{"formula": "dissociation of adsorbed CHC into adsorbed C2 and H on the Hf/N-terminated HfN(100) surface", "xc": "RPBE//rev-vdW-DF2", "remark": "the program warned about an electronic state", "activation energy from the adsorbed reactant [eV]": 1.57}
{"formula": "free-standing (001) slab of polar orthorhombic (Pca21) HfO2 with 6 cation layers", "case": "1 × (2 Cl in place of one O) on each side of the 26 Å² cell, polar c-axis, sides named by the as-cut polarization direction", "xc": "r2SCAN+rVV10", "remark": "not checked against measurements; the film left that phase as it relaxed, and what it became depends on the search", "mean bond length of Cl bound to 1 cation (at the polarization's positive face) [Å]": 2.37, "mean Bader charge of Cl bound to 1 cation (at the polarization's positive face) [e]": -0.62, "average bond length of 2-fold coordinated Cl at the positive polar surface [Å]": 2.53, "average Bader charge of Cl_2c on the P+ surface [e]": -0.65, "average bond length of 2-fold coordinated O at the positive polar surface [Å]": 1.93, "average Bader charge of O_2c on the P+ surface [e]": -1.21}
{"formula": "orthorhombic Pca2_1 Hf0.5Zr0.5O2 doped with Sn on 6.25% of the cation sites, with uncompensated vacancies on 1.56% of the O sites", "case": "unstressed, one Hf15Zr15Sn2O63 SQS, uniform polarization inversion, polar → tetragonal → reversed polar", "xc": "HSE06 on r2SCAN+rVV10 geometries", "calculated VBM–CBM gap (at the transition state) [eV]": 3.94}
{"formula": "the reaction CH3C(CH)NC(CH3)(O)NC(CH2)CH2* → CH3C(CH)NC(CH3)NC(CH2)CH2* + O* on Cu(111)", "xc": "optB88-vdW//rev-vdW-DF2", "remark": "the same calculation in rev-vdW-DF2 missed its lab check", "activation energy from the adsorbed reactant [eV]": 0.31}
{"formula": "O3 adsorbed on amorphous SiO2 with 4.1 Si-CH3 per nm²", "case": "coverage 0.69 per nm², intact", "xc": "r2SCAN+rVV10", "remark": "one small patch, and a learned potential made the glass; at best metastable, as a reacted form is lower in r2SCAN+rVV10", "shortest nonbonded O···O distance between adsorbate and surface [Å]": 2.83, "maximum adsorption-induced O–O bond length change [Å]": 0.005}
{"formula": "first transition state of Si-O bond breaking in the wet etching of SiO2 by aqueous HF2⁻ (cluster model Si(OH)F2-OSiH3)", "case": "2 further explicit waters, etchant at 1 mol/L, associative path; at this point: Si-F forms", "xc": "ωB97M-V/SMD//B3LYP-D4", "Si-O Wiberg bond order (bond to the leaving group)": 0.73, "intrinsic atomic orbital partial charge on the central silicon atom [e]": 2.02, "q_IAO(leaving O) [e]": -1.02, "Wiberg bond index of the forming Si–F bond": 0.17}
{"formula": "α-N4Si3", "case": "bromine-on-nitrogen substitution, substitutional on Wyckoff letter c (multiplicity 6), silicon coordination number 3, mean neighbour distance 1.73 Å", "xc": "DFT-HSE06", "remark": "the host's gap may be too narrow", "ε(0/2+) − Ev [eV]": 2.98, "Ec − ε(0/2+) [eV]": 3.15}
{"formula": "Hf0.75Zr0.25O2, polar orthorhombic Pca21 structure, O sublattice 1.56% vacant with no charge compensation", "case": "stress-free, one Hf24Zr8O63 SQS, monodomain, 1 = long axis, 3 = polarization direction with fluorite as the nonpolar reference", "xc": "DFT (LDA)", "remark": "not checked against measurements", "piezoelectric strain constant d33 [pm/V]": -3.5, "piezoelectric strain constant d31 [pm/V]": -0.9, "piezoelectric strain constant d32 [pm/V]": -2.0, "piezoelectric strain constant d15 [pm/V]": -1.6, "piezoelectric strain constant d24 [pm/V]": 7.8, "d33,f (clamped film, along c) [pm/V]": -4.56}
{"formula": "bare (-111) surface of monoclinic ZrO2", "case": "O atom (bonded to Mo, and to Zr of the surface) of intact adsorbed MoO2Cl2, surface coverage 0.75 nm⁻²", "xc": "r2SCAN ΔSCF on r2SCAN+rVV10 geometries", "remark": "its lab check passed, but had no case like this; at best metastable, as a reacted form is lower", "EB(O 1s) (adsorbate-free surface E_vac = 0, calibrated to one experimental line) [eV]": 535.77, "XPS chemical shift of O 1s from the substrate component [eV]": 0.62, "O 1s CLS in the initial-state approximation, relative to the substrate peak [eV]": 0.74, "final-state contribution to the O 1s core-level shift relative to the substrate peak [eV]": -0.12}
{"formula": "Ag", "sg": "Fm-3m", "case": "freestanding nanowire (growth direction [110], diameter 1.32 nm), 23 atoms per period", "xc": "PBEsol on rescaled r2SCAN geometries", "remark": "not checked against measurements", "energy per atom relative to the bulk crystal at 0 K [eV/atom]": 0.359, "excess energy normalized by the nominal surface area at 0 K [J/m²]": 1.13}
{"formula": "gaseous SnClI2", "case": "name: chlorodiiodotin", "xc": "ωB97M-V//ωB97X-D3(BJ)", "remark": "not checked against measurements", "IP_vert [eV]": 8.66, "adiabatic ionization potential [eV]": 7.99, "adiabatic electron affinity (AEA) [eV]": 3.96}
{"formula": "ordered PbZr0.5Ti0.5O3", "sg": "R3m", "case": "hafnium-on-lead substitution, Wyckoff site 3a, coordination number 9 with O ligands, mean distance 2.77 Å, optimal growth conditions for this dopant, elemental-referenced chemical potentials -6.42 eV (Hf) and 0 eV (Pb)", "xc": "r2SCAN with HSE06 band edges + a polaron self-interaction correction", "remark": "a lower state may be missing; not checked against measurements", "formation energy in the +1 charge state with the Fermi level at the valence band maximum [eV]": 1.04}
{"formula": "Si(001)-(2×1):H with rebonded SB steps", "case": "reaction SiCl2(g) + H* → SiHCl2* (insertion in a surface bond) at a surface Si atom that is rebonded to a step, in-plane supercell area 4.73 nm²", "xc": "HSE06-D3(BJ)//r2SCAN+rVV10", "remark": "not checked against measurements", "adsorption energy before reaction (negative if bound) [eV]": -1.00, "reaction energy relative to the separated reactants [eV]": -2.21}
{"formula": "a single Au adatom on Ti(0001)", "xc": "DFT-PBEsol", "remark": "the program warned about an electronic state", "nearest-neighbor Ti distance at the lowest-energy site [Å]": 2.60, "adatom z coordinate at its ground-state site, with the clean surface's topmost atom at z = 0 [Å]": 1.90, "Hirshfeld spin moment (absolute value) of the adsorbed atom at its global-minimum adsorption site [Bohr magnetons]": 0.01}
{"formula": "the reaction BN(C(CH3)(NCH(CH3)2))(CH(CH3)2)* → iPr-amd* + B* on Co(0001)", "case": "iPr-amd: N,N'-diisopropylacetamidinate", "xc": "rev-vdW-DF2", "remark": "not checked against measurements", "reaction energy for separately adsorbed reactants and products [eV]": 1.26}
{"formula": "tetragonal (P42/nmc) HfO2 with Ce on 6.25% of the cation sites", "case": "clamped to the polar phase's (111) plane at -2% biaxial strain, in its own lowest orientation, one quasi-random Hf30Ce2O64 cell", "xc": "r2SCAN+rVV10", "remark": "not checked against measurements; the tetragonal cell is distorted, and is tetragonal only on average", "one third of the trace of the optical dielectric tensor": 4.77}
{"formula": "Si32P4O74 supercell representing PSG with Si/P = 8", "case": "reaction Si-O + HCl → Si-Cl + H-O of one molecule with one Si-O bond, at one 1.63 Å bond picked for a low product, with the attacked Si bonded to 4 O, and the leaving O to 2 Si at an angle of 137° to the bond, at the transition state", "xc": "r2SCAN+rVV10", "remark": "the glass is a bond-switching model", "Si–O distance for the scissile bond (attacked to departing atom) [Å]": 1.80, "Si(attacked)–Cl(molecule) distance [Å]": 2.43, "d(Cl_molecule–H_transferred) [Å]": 1.94, "distance between the leaving-group oxygen and the transferring hydrogen [Å]": 1.04}
{"formula": "t-HfO2:Sr (P42/nmc) with 3.12% Sr on the cation sublattice and 1.56% charge-compensating V_O on the O sublattice", "case": "σ = 0, single SQS configuration, Hf31SrO63", "xc": "DFT (LDA)", "remark": "the same calculation in r2SCAN+rVV10 missed its lab check; the tetragonal cell is distorted, and is tetragonal only on average", "energy relative to the polar orthorhombic Pca2_1 phase [meV per formula unit]": 37.6}
{"formula": "Ge3Ir2Lu3", "sg": "Cmcm", "case": "relaxed using the r2SCAN functional, a the shortest axis and c the longest", "xc": "DFT-PBEsol", "average Fermi velocity [×10⁵ m/s]": 4.71}
{"formula": "cubic diamond (C)", "case": "substitutional yttrium atom", "xc": "DFT-HSE06", "nearest-neighbour Y–C distance, charge state -1 [Å]": 1.95, "Y off-site displacement, q = -1 [Å]": 0.11}
{"formula": "Si at the (10-11)[1-210] symmetric tilt grain boundary in hcp Ru", "case": "substituting for Ru, 7.6 solute atoms per nm²", "xc": "r2SCAN + Landauer transport", "remark": "this method missed its lab check on pure metals' clean boundaries; may not be converged", "excess specific resistance relative to the clean boundary [fΩ m²]": 0.302, "specific resistance [fΩ m²]": 0.587, "average electron reflection coefficient [%]": 48.8, "Landauer conductance per unit area [×10¹⁵ S/m²]": 0.8315}
{"formula": "Si adsorbed on free-standing single-layer h-BN", "xc": "rev-vdW-DF2", "remark": "not checked against measurements", "binding energy of the free neutral atom to the sheet (positive if bound) [eV]": 0.75}
{"formula": "polar o-HfO2 with 6.25% of the cations replaced by Al and 1.56% of the O sites left vacant as compensation", "case": "lattice-matched to the polar phase's (001) plane under -2% biaxial strain, own minimum-energy orientation, cation disorder from a single Hf30Al2O63 SQS", "xc": "r2SCAN+rVV10", "remark": "not checked against measurements", "calculated VBM–CBM gap (counting any defect levels) [eV]": 4.23}
{"formula": "wurtzite OZn", "sg": "P63mc", "case": "phosphorus-on-oxygen substitution, growth conditions chosen to minimise the dopant's formation energy, chemical potentials of -0.73 eV (P) and -3.28 eV (O) referenced to the elements", "xc": "r2SCAN with HSE06 band edges", "remark": "not checked against measurements", "formation energy in the +2 charge state with the Fermi level at the valence band maximum [eV]": 0.47, "formation energy in the +1 charge state with the Fermi level at the valence band maximum [eV]": 1.41, "formation energy in the 0 charge state with the Fermi level at the valence band maximum [eV]": 2.60, "formation energy in the -1 charge state with the Fermi level at the valence band maximum [eV]": 4.46}
{"formula": "amorphous HfO2/amorphous SiO2 stack sandwiched between TiN(001) electrodes with 1.7 additional oxygen atoms/nm²", "case": "O atom (bonded to 3 Hf at 2.05 to 2.25 Å; 2.9 Å from the defect's centre; 4.3 Å into the amorphous HfO2 from the electrode's outer plane) at interstitial O (2.0 Å into the amorphous HfO2 from the electrode's outer plane) in a stack", "xc": "r2SCAN ΔSCF", "remark": "atoms' shifts narrowly missed their lab check; one small model of the interface; includes a wider rearrangement of the stack; atoms move off their sites; the shift's zero is unsure by a few tenths of an eV", "EB(O 1s) − ⟨EB⟩(O 1s in defect-free amorphous HfO2, 3–5.5 Å from the metal) [eV]": -0.29}
{"formula": "Ga-Sb bond-breaking step in wet etching of GaSb (modeled by the GaCl2(H2O)-SbH2 cluster) by liquid water", "case": "hydrolysis in pure water, 3 additional explicit water molecules", "xc": "r2SCAN-D4/SMD//B3LYP-D4", "remark": "this method missed its lab check; the metal has fewer neighbors than in many solids, so may react far more easily than its film; the metal may hold too few waters; ωB97M-V's barriers on metals are below measured ones", "effective activation Gibbs energy at 25 °C (maximum rise above the lowest preceding minimum, reactants included) [kJ/mol]": 86.2, "decadic logarithm of the Eyring–Polanyi rate per bond in s⁻¹ at 25 °C in neat water": -2.3}
{"formula": "the intermediate in the aqueous cleavage of the Si-O bond of Si(OH)3-OSn(OH)3 (a cluster model of a silicate of Sn) by HF", "case": "3 further explicit waters, etchant at 1 mol/L, associative path; at this point: adduct", "xc": "ωB97M-V/SMD//B3LYP-D4", "Si-O Wiberg bond order (bond to the leaving group)": 0.46, "intrinsic atomic orbital partial charge on the central silicon atom [e]": 1.93, "q_IAO(leaving O) [e]": -0.85, "bond order (Wiberg) of the new Si–F linkage": 0.51}
{"formula": "periodic stack of TiO2 and GeO2 (001) layers sharing one rutile lattice", "case": "7 + 1 cation planes per period, relaxed to zero stress, C2/m, axes of the ideal rutile cell chosen so that a ≤ b", "xc": "r2SCAN+rVV10", "remark": "this method missed its lab check; undoped rutile TiO2 comes out much too soft", "frequency of the a-polarised soft phonon [cm^-1]": 69, "soft-mode frequency ωs in the b direction [cm^-1]": 69, "soft-mode wavenumber along c [cm^-1]": 102, "fractional soft-mode contribution to ε_ion along a": 0.23, "soft-mode fraction of the ionic dielectric constant along b": 0.23, "ratio of the soft-mode dielectric strength to the ionic permittivity along c": 0.19}
{"formula": "gas-phase dissociative ionization e⁻ + Al(Me-amd) → Al⁺ + Me-amd + 2 e⁻", "case": "Me-amd: N,N'-dimethylacetamidinato", "xc": "PBE0-D3(BJ)//ωB97X-D3(BJ)", "remark": "not checked against measurements", "thermochemical threshold at 0 K [eV]": 10.32}
{"formula": "In3AlAs4", "sg": "P-43m", "case": "Y on In's site, an ordered alloy", "xc": "r2SCAN+rVV10 with HSE06 band edges", "only stable charge state [e]": 0.00}
{"formula": "bare NiAl(110) surface", "case": "reaction HfCl4 → HfCl3* + Cl*, surface cell area 0.92 nm², p = 10 Pa", "xc": "transition-state theory on r2SCAN+rVV10", "remark": "this method missed its lab check on sticking probabilities; the product can fall back, so it assumes a further step that takes 1 s", "log10 of the site-normalised net rate (s⁻¹) at 150 °C, parallel reactions not considered": -2.8, "log10 of the site-normalised net rate (s⁻¹) at 250 °C, parallel reactions not considered": -2.2, "log10 of the site-normalised net rate (s⁻¹) at 350 °C, parallel reactions not considered": -2.8, "log10 of the site-normalised net rate (s⁻¹) at 450 °C, parallel reactions not considered": -4.1}
{"formula": "polar orthorhombic (Pca21) HfO2 with Mg on 3.12% of the cation sites and compensating vacancies on 1.56% of the O sites", "case": "clamped to the polar phase's (001) plane at -1% biaxial strain, in its own lowest orientation, one quasi-random Hf31MgO63 cell", "xc": "DFT-r2SCAN", "remark": "not checked against measurements", "minimum pseudocubic lattice parameter [Å]": 4.977, "intermediate pseudocubic lattice constant [Å]": 5.101, "longest pseudocubic lattice constant [Å]": 5.187}